Computed values

Within r²SCAN+rVV10, the reaction CH2CH(CH3)2* → H* + CH2C(CH3)2(g) (β-hydride elimination; the group's β H atom goes to a surface Ge atom that is two bonds from its site) at the two atoms of one dimer (Ge-CH2CH(CH3)2 and Ge-H) on otherwise adsorbate-free Ge(001)-(2×1) (2.56 nm² supercell) (remark: not checked against measurements) is found to have an activation energy of 1.38 eV, a reverse barrier from the adsorbed products of 0.61 eV and an energetic span of the reaction path, desorption included (largest rise from any state to a later one) of 1.79 eV.
Within rev-vdW-DF2//r²SCAN+rVV10, the etch step (*Si)2(*SiCl)SiCl → the surface without it + SiCl2(g) (SiCl2 leaving, with its neighbour's Cl; doped with P; P in place of a subsurface Si, two bonds from the site) on Si(100)-(2×1), with one Cl on each dimer atom (1.18 nm² cell) (remark: r2SCAN+rVV10 missed its lab check on barriers; a state is metallic, and so sensitive to the k-mesh; for the first to leave a perfect terrace; for very heavy doping, and the dopant's effect is uncertain by about 0.1 eV; the products lie above the transition state; the saddle covers only part of the step) is found to have an activation energy of 3.38 eV and an overall reaction barrier, taken as the greatest climb from any state to a later one on the energy profile including desorption of 4.30 eV.
Within r²SCAN+rVV10, the reaction Cl* + H* → HCl(g) (recombinative desorption) at the two atoms of one dimer (Ge-Cl and Ge-H) on otherwise clean Si(001)-2×1, with its top three layers of Ge (2.36 nm² supercell) (remark: this method missed its lab check on barriers) is found to have an activation energy of 1.65 eV, a reverse barrier from the adsorbed products of 0.06 eV and an energetic span of the reaction path, desorption included (largest rise from any state to a later one) of 1.91 eV.
Within HSE06-D3(BJ)//r²SCAN+rVV10, the reaction NH3 → NH2* + H* (dissociative adsorption) on bare α-quartz SiO2(0001), closed by siloxane bridges (1.44 nm² cell) (remark: r2SCAN+rVV10 missed its lab check on barriers; another bond may react more easily; may be largely strain; the saddle may be that of another motion) is found to have a forward barrier from the adsorbed state of 2.28 eV, a transition-state energy relative to the separated reactants of 2.10 eV, a reverse barrier of 0.38 eV and a maximum cumulative rise in energy from any state to a later one on the reaction profile, net of any dips of 2.28 eV.
The reaction La-O + H2 → La-H + H-O of one molecule with one La-O bond in a-La2Si2O7 (for the bond with the lowest-energy transition state found) was studied in rev-vdW-DF2 on r²SCAN+rVV10 geometries (remark: barely checked against measurements; a learned potential made the glass; probably about 0.2 eV too low, to judge by coupled cluster on molecules; the search is unsure in glasses with a metal; the attacked bond doesn't fully break; includes the molecule's move from another atom, where it may react more easily), where its activation energy relative to the molecule's lowest-energy state next to the bond equals 0.34 eV.
Within rev-vdW-DF2//r²SCAN+rVV10, the reaction O-H* + Cu(hfac)(vtms) → O-Cu(vtms)* + Hhfac (first ligand exchange; vtms = vinyltrimethylsilane) on hydroxylated α-phase Al2O3(0001) at 15.3 bridging OH per nm² (cell area 1.37 nm²) (remark: r2SCAN+rVV10 missed its lab check on barriers; a higher saddle may lie on the way; no saddle was found) is found to have a forward barrier from the adsorbed state of 2.00 eV and an overall barrier for reaction and desorption, taken as the largest uphill energy difference from any earlier to any later state of 2.00 eV.
The etch step *PH + HCl(g) → Cl (on 1 Ga) + *PH-H (HCl splitting its H-Cl bond; once the site has reacted with 1 HCl) on pristine GaP(110) surface (1.25 nm² supercell) was studied in RPBE//r²SCAN+rVV10 (remark: not checked against measurements), where its activation energy Ea, referenced to the adsorbed state equals 0.87 eV, its transition-state energy relative to the separated reactants equals 0.62 eV and its reverse barrier equals 0.63 eV.
The reaction SiH3* → SiH2* + H* (further dissociation; following SiH3(NiPr2) → SiH3* + NiPr2*; the grafted Si is bonded to one N of the surface) on bare β-Si3N4(0001) (1.50 nm² cell) was studied in r²SCAN+rVV10 (remark: not checked against measurements), where its activation energy equals 0.54 eV and its reverse barrier equals 0.15 eV.
Within ωB97M-V//r²SCAN+rVV10 with a CCSD(T) cluster correction, the reaction BH2* → BH* + H* (decomposition of an adsorbed fragment; the group's H moves to a surface C atom that is bonded to its site) at the two atoms of one dimer (C-BH2 and bare C) on diamond(001)-2x1, H-covered except at the site (1.01 nm² supercell) (remark: r2SCAN+rVV10 missed its lab check on barriers; the surface rearranged as it relaxed) is found to have an activation energy of 1.08 eV.
The reaction C(CH3)3* → H* + CH2C(CH3)2(g) (β-hydride elimination; the group's β H atom goes to the As atom that bore the alkyl) at the two atoms of one dimer (As-C(CH3)3 and bare As) on otherwise clean GaAs(001)-β2(2×4) surface (dimer of the uppermost layer, lateral cell area of 2.55 nm²) was studied in RPBE//r²SCAN+rVV10 (remark: not checked against measurements; a higher saddle may lie on the way; a lower path may exist; other bonds change too; the saddle covers only part of the step; the surface rearranged as it relaxed), where its activation energy equals 1.28 eV and its reverse barrier from the adsorbed products equals 0.46 eV.
Within rev-vdW-DF2//r²SCAN+rVV10, the reaction O-InEt2* + H2O → O-InEt(OH)* + C2H6 (co-reactant's ligand exchange; following O-H* + InEt3 → O-InEt2* + C2H6; the grafted In is bonded to one O and one OH of the surface) on hydroxylated wurtzite ZnO(0001) with 5.6 bridging OH/nm² (1.08 nm² supercell) (remark: r2SCAN+rVV10 missed its lab check on barriers; a higher saddle may lie on the way; the barrier may be largely the molecule's release from another site; the polar slab has an unscreened field; the saddle covers only a later part of the step) is found to have an Ea (relative to the adsorbed state) of 1.49 eV and a transition-state energy relative to the separated reactants of 0.18 eV.
Within r²SCAN+rVV10, the ligand transfer Cl* + Hdmae → dmae* + HCl (dmae = 2-dimethylaminoethoxide), which hands dmae to a top Mg atom (originally bonded to 5 Cl) on MgCl2(10-14) (1.56 nm² cell) (remark: this method missed its lab check on barriers; a lower path may exist) is found to have an activation energy Ea, referenced to the adsorbed state of 1.33 eV, a transition-state energy relative to the separated reactants of -0.19 eV and a reverse barrier from the adsorbed products of 0.52 eV.